Calculated properties

SnWO4 in No. 52, biaxial ε_∥ = -2.4%, (010) plane; DFT (r2SCAN); maximum distance from Sn to its first-shell neighbors 2.353 angstrom; lattice strain Δd/d_0 of the (010) planes 1.336 %
Si3Ge2Sn in Imm2, +1.2% biaxial strain in the (001) plane; DFT (r2SCAN); maximum distance from Sn to its first-shell neighbors 2.600 angstrom; lattice strain Δd/d_0 of the (001) planes -0.895 %
Sn3GeO8 in Pmmm; DFT-PBE; maximum distance from Sn to its first-shell neighbors 2.151 angstrom
SnSi2GeO8 in No. 1; DFT (r2SCAN); maximum distance from Sn to its first-shell neighbors 1.954 angstrom
SnSi2Ge3 in No. 44, -3% uniaxial deformation along [010]; DFT-PBEsol; maximum distance from Sn to its first-shell neighbors 2.616 angstrom; strain averaged over the two transverse directions 0.630 %
GeSi2C2Sn in No. 44; DFT (r2SCAN); maximum distance from Sn to its first-shell neighbors 2.401 angstrom
Sn5S3Se7 in Cm, +0.8% biaxial strain in the (010) plane; PBE+D3(BJ); maximum distance from Sn to its first-shell neighbors 2.739 angstrom; lattice strain Δd/d_0 of the (010) planes -0.316 %
Sn2GeSi in No. 25; DFT (LDA); maximum distance from Sn to its first-shell neighbors 2.736 angstrom
SnSi5 in No. 44; DFT-PBEsol; maximum distance from Sn to its first-shell neighbors 2.590 angstrom
Al4SnZnO8 in No. 12, biaxial ε_∥ = +0.75%, (001) plane; DFT-PBEsol; maximum distance from Sn to its first-shell neighbors 2.285 angstrom; lattice strain Δd/d_0 of the (001) planes -0.694 %
SnGe3O8 in No. 12, +1% uniaxial deformation along [001]; DFT (LDA); maximum distance from Sn to its first-shell neighbors 2.029 angstrom; strain averaged over the two transverse directions -0.370 %
Sn2Si in Imma, +1% uniaxial strain along [010]; DFT (r2SCAN); maximum distance from Sn to its first-shell neighbors 2.788 angstrom; strain averaged over the two transverse directions -0.235 %
SnPb4Te5 in No. 12, biaxial ε_∥ = +1%, (100) plane; DFT-PBEsol; maximum distance from Sn to its first-shell neighbors 3.173 angstrom; lattice strain Δd/d_0 of the (100) planes -0.900 %
Ag2CuSn in Pmm2, -1.6% biaxial strain in the (001) plane; DFT-PBEsol; maximum distance from Sn to its first-shell neighbors 3.025 angstrom; lattice strain Δd/d_0 of the (001) planes 2.361 %
Li2Ba2Cd3Sn3 in Cm, -0.75% biaxial strain in the (100) plane; DFT-PBEsol (remark: doubtful: the k-mesh, or the interpolation on it, may be too coarse); maximum distance from Sn to its first-shell neighbors 3.025 angstrom; lattice strain Δd/d_0 of the (100) planes 0.865 %
η-Sn4Au in No. 68, biaxial ε_∥ = -1.5%, (001) plane; DFT-PBEsol; maximum distance from Sn to its first-shell neighbors 3.006 angstrom; lattice strain Δd/d_0 of the (001) planes 1.403 %